Calculated properties

| compound | symmetry | functional | computed band-gap energy [eV] | expt. |
|---|---|---|---|---|
| AuZnCsSe2 | Cmme, #67 | HSE06 | 2.68 | - |
| Bi2CdHg | P212121, #19 | r2SCAN | 0.00 | - |
| inverse Heusler CoMn2Ge | - | PBE | 0.00 | - |
| NiZr2S4 | Cm | r2SCAN | 0.18 | - |
| HgAgF4 | P4/mbm, #127 | r2SCAN | 1.23 | - |
| KAu | R-3m | rev-vdW-DF2 | 0.00 | - |
| Sc2BaO4 | Cmcm, #63 | r2SCAN | 3.10 | - |
| tetragonal TlInSe2 | I4/mcm | DD-RSH-CAM with spin-orbit coupling | 1.01 | band gap 1.1 eV |
| Fr3AuSn4 | Pmmn | HSE06 | 1.12 | - |
| Li2Ba2BeSi5O14 | Cc | HSE06 | 6.76 | - |
| Cu2PbSrO4 | Imm2, #44 | HSE06 | 0.89 | - |
| YKRb2F6 | R-3, #148 | HSE06 | 8.52 | - |